{"formula": "Li4Pa3ZrSe8", "sg": "R-3m", "xc": "r2SCAN", "size of the spin moment per protactinium atom with spin-orbit interaction included [Bohr magnetons]": 1.20, "size of the spin moment per zirconium atom with spin-orbit interaction included [Bohr magnetons]": 0.69}
{"formula": "Ba3CrPu2O9", "sg": "P-3m1", "xc": "r2SCAN", "size of the spin moment per chromium atom with spin-orbit interaction included [Bohr magnetons]": 2.40, "total spin magnetic moment with spin-orbit coupling [μB per formula unit]": 3.68}
{"formula": "Cs2NaGdI6", "sg": "Fm-3m", "xc": "r2SCAN+rVV10", "size of the spin moment per gadolinium atom with spin-orbit interaction included [Bohr magnetons]": 6.97, "total spin magnetic moment with spin-orbit coupling [μB per formula unit]": 6.98}
{"formula": "CuZn2TeO6", "sg": "P21/c", "xc": "r2SCAN", "size of the spin moment per copper atom with spin-orbit interaction included [Bohr magnetons]": 0.66}
{"formula": "Rb2PuBr4", "sg": "C2/m", "xc": "r2SCAN+rVV10", "size of the spin moment per plutonium atom with spin-orbit interaction included [Bohr magnetons]": 5.27, "total spin magnetic moment with spin-orbit coupling [μB per formula unit]": 5.87}
{"formula": "Yb2Ru3RhSi4", "sg": "P-4m2", "xc": "r2SCAN", "size of the spin moment per ytterbium atom with spin-orbit interaction included [Bohr magnetons]": 0.22, "total spin magnetic moment with spin-orbit coupling [μB per formula unit]": 0.39}
{"formula": "Ba2CuAmO6", "sg": "I4/m", "xc": "r2SCAN+U", "size of the spin moment per copper atom with spin-orbit interaction included [Bohr magnetons]": 0.63, "size of the spin moment per americium atom with spin-orbit interaction included [Bohr magnetons]": 3.07}
{"formula": "K3ReS4", "sg": "Cmc21", "xc": "r2SCAN+rVV10", "size of the spin moment per rhenium atom with spin-orbit interaction included [Bohr magnetons]": 0.84}